1. ordered Li0.75Na0.25 [Fm-3m]: LDA C44 10.98 GPa, Poisson's ratio νH in the Hill approximation 0.354
2. LaY [P-6m2]: MACE-MPA-0 (machine-learned potential) C44 14.14 GPa, Poisson's ratio νH in the Hill approximation 0.303, polycrystalline longitudinal elastic wave velocity vl 3.219 km s⁻¹, polycrystalline transverse sound velocity 1.712 km s⁻¹, elastic-constant Debye temperature TD 173.9 K
3. ordered Sr2AlTa0.5Nb0.5O6 [I4/mmm]: MACE-MPA-0 (machine-learned potential) C44 99.20 GPa
4. BaNi2PAs [P4mm]: MACE-MPA-0 (machine-learned potential) C44 41.54 GPa
5. MnNiCo6 [P4/mmm]: MEAM (force field) C44 99.93 GPa, Poisson's ratio νH in the Hill approximation 0.316, polycrystalline longitudinal elastic wave velocity vl 5.940 km s⁻¹, polycrystalline transverse sound velocity 3.084 km s⁻¹, elastic-constant Debye temperature TD 460.9 K
6. Mg2TiGeO6 [R3]: MACE-MPA-0 (machine-learned potential) C44 69.95 GPa
7. KI [P63/mmc], at 1 GPa: PET-MAD-S 1.6 (machine-learned potential) C44 12.99 GPa
8. fcc Rh: WC C44 211.4 GPa [expt.: C44 184 GPa (single crystal)]
9. ordered HgS0.5Se0.5 [P3m1]: PBE+D3(BJ) (remark: doubtful) C44 10.12 GPa, Poisson's ratio νH in the Hill approximation 0.395, polycrystalline longitudinal elastic wave velocity vl 2.947 km s⁻¹, polycrystalline transverse sound velocity 1.227 km s⁻¹, elastic-constant Debye temperature TD 136.2 K
10. Au [Fm-3m]: LDA C44 38.36 GPa, Poisson's ratio νH in the Hill approximation 0.438, polycrystalline longitudinal elastic wave velocity vl 3.426 km s⁻¹, polycrystalline transverse sound velocity 1.134 km s⁻¹, elastic-constant Debye temperature TD 150.8 K [expt.: C44 42 GPa (fcc), Poisson's ratio 0.424 (fcc (A1)), longitudinal speed of sound 3240 m/s (293 K, hard-drawn), transverse speed of sound 1200 m/s, or 1.2 km/s (293 K, hard drawn), Debye temperature 170 K (fcc)]
11. Cs2PdC2 [P-3m1]: PET-OMAD-S (machine-learned potential) C44 3.03 GPa, Poisson's ratio νH in the Hill approximation 0.337
12. AgNiAsBr [R3m]: PET-OMat-S (machine-learned potential) C44 10.96 GPa, Poisson's ratio νH in the Hill approximation 0.392, polycrystalline longitudinal elastic wave velocity vl 3.314 km s⁻¹, polycrystalline transverse sound velocity 1.396 km s⁻¹, elastic-constant Debye temperature TD 172.7 K